Formula; Space group; System; Theory; Remark; Result
CoAg; P3m1; (11-20) surface, 5.4 Å film; r2SCAN meta-GGA; -; "density of states within about 0.2 eV of the Fermi level 0.565 states/eV per atom; spin polarisation near the Fermi level -35.98 %; largest spin moment on one atom 2.124 μB"
trigonal Pb2S3Se3Sn4; P-3m1; (10-10) face, 7.2 Å thin film; DFT (PBEsol); -; surface energy 0.4 J/m2
orthorhombic Cu3PtY4; Pmm2; -; r2SCAN+rVV10; -; formation energy -0.5 eV/atom
cubic CaZn; Pm-3m; (110) face, 10.2 Å thin film; r2SCAN meta-GGA; -; computed band gap 0.0 eV
cubic HfS2 (hafnium disulphide); Fd-3m; (001) face, 5.1 Å thin film; DFT-LDA; -; ionization energy 6.2 eV
Ba5Ta4O15; P-3m1; Cs substituting for Ba (site 1 of 3), 1 in 5; r2SCAN meta-GGA; -; "net spin moment of the cell 0.980 μB; largest spin moment on one atom 0.115 μB"
tetragonal BaGe3Rh; I4mm; (100) face, 6.8 Å thin film; DFT-LDA; -; density of states within about 0.2 eV of the Fermi level 0.486 states/eV per atom
cubic CrCs2F6; Fm-3m; (110) face, 6.3 Å thin film; PBEsol+SOC; doubtful: it includes the strain energy of another functional's geometry; surface energy 0.1 J/m2
monoclinic Pt2S2SeTe; P2/m; neutral Te vacancy, pure-element reservoirs, 24-atom supercell; PET-MAD-S 1.6 (machine-learned potential); doubtful: it includes the strain energy of another functional's geometry; formation energy 1.4 eV
cubic MgRh2Si; Fm-3m; -; r2SCAN meta-GGA; -; "density of states within about 0.2 eV of the Fermi level 0.301 states/eV per atom; mean Fermi velocity 4.867 10⁵ m/s"
tetragonal Mg4NiSc5; P4/mmm; Mg-site Cd (site 1 of 2), x_Cd = 12.5%; MS-B86bl; doubtful: a missing or small moment may come from starting with too little spin, or none; "net spin moment of the cell 0.002 μB; largest spin moment on one atom 0.001 μB"
trigonal CoNi2Pt2Si4; P3m1; (11-20) face, 7.8 Å thin film; HISS; -; computed band gap 0.0 eV
monoclinic Mo3Si4Ti2; P21/c; -; AM05; -; density of states within about 0.4 eV of the Fermi level 0.702 states/eV per atom
trigonal C3SiTiW; P3m1; C-site Ge (next to 1 Ti and 3 W), 1/12 substitution; r2SCAN+SOC; -; density of states within about 0.4 eV of the Fermi level 0.312 states/eV per atom
orthorhombic AlNi5; Pmmn; -; TM; -; "density of states within about 0.4 eV of the Fermi level 1.102 states/eV per atom; spin polarisation near the Fermi level -38.39 %; largest spin moment on one atom 0.344 μB"
trigonal O6PbRaTe; P312; (11-20) face, 8.3 Å thin film; r2SCAN+rVV10; doubtful: the cell isn't fully relaxed; ionization energy 7.1 eV